{"formula": "Ce2Pa2O7", "sg": "Fd-3m, no. 227", "xc": "DFT (r2SCAN)", "cell volume per atom [A^3/atom]": 15.3}
{"formula": "LaRh5Si2", "sg": "Immm, no. 71", "xc": "DFT (r2SCAN)", "ε_2^inter(0.5 eV)": 62, "ε_2^inter(0.75 eV)": 53, "ε_2^inter(1 eV)": 55, "ε_2^inter(1.25 eV)": 41, "ε_2^inter(1.5 eV)": 29, "ε_2^inter(2 eV)": 21}
{"formula": "CH6ClN2NaO2", "sg": "Pmn21", "xc": "r2SCAN+rVV10", "mean Na Bader volume [Å3]": 8.5, "mean C Bader volume [Å3]": 4.2, "mean O Bader volume [Å3]": 18.6, "mean N Bader volume [Å3]": 17.9, "mean H Bader volume [Å3]": 2.9, "mean Cl Bader volume [Å3]": 34.4}
{"formula": "Y3NiPd", "sg": "C2/m, no. 12", "xc": "DFT (r2SCAN)", "density of states at the Fermi level [per eV per atom]": 0.78}
{"formula": "Pd2Ag5Au5", "sg": "C2/m, no. 12", "xc": "DFT (r2SCAN)", "electronic density of states N(E_F) with SO coupling [per eV per atom]": 0.26}
{"formula": "La4Co3FeO12", "sg": "P-1, no. 2", "xc": "r2SCAN+U", "electric field gradient V_zz at Fe [×10²¹ V/m²]": -1.57, "electric field gradient asymmetry η at the iron nucleus": 0.52}
{"formula": "Zr3Rh2In3", "sg": "P-62m, no. 189", "xc": "DFT (r2SCAN)", "ω_p [eV]": 3.51, "RMS Fermi velocity [×10⁵ m/s]": 5.15, "ρ_0 × λ [×10⁻¹⁶ Ω m²]": 21.5, "minimum plasma frequency [eV]": 2.51, "ω_p,max [eV]": 4.92, "best-axis ρλ [×10⁻¹⁶ Ω m²]": 12.1}
{"formula": "Pd8SnAs2", "sg": "C2/m, no. 12", "xc": "DFT (r2SCAN)", "ε_1 at 633 nm": -3.4, "imaginary part of the dielectric constant at a wavelength of 633 nm": 17}
{"formula": "Cs2SiSeS2", "sg": "C2/m, no. 12", "xc": "r2SCAN+rVV10", "electron density-of-states effective mass [m₀]": 2.3, "conduction-band effective DOS at 300 K [cm⁻³]": 8.9e+19, "gap to the next-higher conduction band [eV]": 0.27, "hole effective mass m_h* [m₀]": 2.2, "hole DOS effective mass [m₀]": 2.4, "effective density of states at the valence band edge at 300 K [cm⁻³]": 9.4e+19}
{"formula": "RbCr5S8", "sg": "C2/m, no. 12", "xc": "r2SCAN shifted to the HSE06 gap", "calculated absorption onset relative to the band gap [eV]": 0.16, "energy at which direct absorption first reaches 10 per micrometre [eV]": 2.48, "absorption coefficient at 589 nm from direct transitions [per μm]": 0.63, "ideal PCE at 0.5 μm absorber thickness (direct transitions only) [%]": 18.4}
{"formula": "La2NiCu3Sb4", "sg": "P-4m2, no. 115", "xc": "DFT (r2SCAN)", "ε_2^inter(0.5 eV)": 35, "ε_2^inter(0.75 eV)": 31, "ε_2^inter(1 eV)": 22, "ε_2^inter(1.25 eV)": 23, "ε_2^inter(1.5 eV)": 26, "ε_2^inter(2 eV)": 19}
{"formula": "Zr9Al4O3", "sg": "P63/mmc", "xc": "DFT (r2SCAN)", "density of states at the Fermi level [per eV per atom]": 0.70}
{"formula": "La3Pt2Ga3", "sg": "P-62m, no. 189", "xc": "DFT (r2SCAN)", "ε_2^inter(0.5 eV)": 74, "ε_2^inter(0.75 eV)": 57, "ε_2^inter(1 eV)": 44, "ε_2^inter(1.25 eV)": 39, "ε_2^inter(1.5 eV)": 32, "ε_2^inter(2 eV)": 15}
{"formula": "Ba2Ti7O16", "sg": "R-3", "xc": "DFT (r2SCAN)", "effective mass of electrons [m₀]": 7.10}
{"formula": "URu2Al10", "sg": "Cmcm, no. 63", "xc": "DFT (r2SCAN)", "Al 3p PDOS per atom integrated over occupied states": 2.1, "E_F-referenced center of mass of the occupied Al 3p partial DOS [eV]": -3.94}
{"formula": "VCrMn3", "sg": "Cmcm, no. 63", "xc": "DFT (r2SCAN)", "Cr–Mn nearest-neighbor distance [Å]": 2.62, "V–Mn nearest-neighbor distance [Å]": 2.63}
{"formula": "Ca4SbNSe", "sg": "Cmcm, no. 63", "xc": "r2SCAN+rVV10 shifted to the HSE06 gap", "n (E ∥ a, λ = 589 nm)": 2.91, "index of refraction along b at a wavelength of 589 nm": 2.79, "index of refraction for c-polarized light (589 nm)": 2.94}
{"formula": "KTlCuBr6", "sg": "P1, no. 1", "xc": "r2SCAN+rVV10", "size of the spin moment per copper atom with spin-orbit interaction included [Bohr magnetons]": 0.50}
{"formula": "Ho2NiSn6", "sg": "Cmmm", "xc": "DFT (r2SCAN)", "mean Ho Bader volume [Å3]": 18.0, "mean Ni Bader volume [Å3]": 15.0, "mean Sn Bader volume [Å3]": 27.3}
{"formula": "Ni3SiP", "sg": "Pmc2_1, no. 26", "xc": "DFT (r2SCAN)", "heat of formation [eV atom⁻¹]": -0.42}
{"formula": "Cu2MnBr4", "sg": "I-42m", "xc": "r2SCAN+U+rVV10", "electron density-of-states effective mass [m₀]": 0.16, "conduction-band effective DOS at 300 K [cm⁻³]": 1.7e+18, "separation between the lowest conduction band and the next one of the same spin [eV]": 2.03, "ΔE from CBM to opposite-spin CBM [eV]": 0.32, "hole effective mass m_h* [m₀]": 1.9, "hole DOS effective mass [m₀]": 2.1}
{"formula": "Sr2Au6SnSi", "sg": "Pmmn, no. 59", "case": "recoil-free γ-ray resonance absorption by tin-119", "xc": "DFT (r2SCAN)", "Sn Mössbauer shift δ (w.r.t. CaSnO3 or SnO2) [mm/s]": 1.65, "quadrupole splitting ΔE_Q of Sn [mm/s]": 0.42, "electric field gradient V_zz at Sn [×10²¹ V/m²]": -4.83, "electric field gradient asymmetry η at the tin nucleus": 0.59}
{"formula": "Zr4IrPd", "sg": "P4/mcc", "xc": "DFT (r2SCAN)", "ε_2^inter(3 eV)": 12, "ε_2^inter(5 eV)": 10}
{"formula": "KMnCl2F", "sg": "P4/mmm, no. 123", "xc": "r2SCAN+U", "effective mass of conduction electrons within the a–b plane [m₀]": 0.39, "electron effective mass along the c axis [m₀]": 0.58}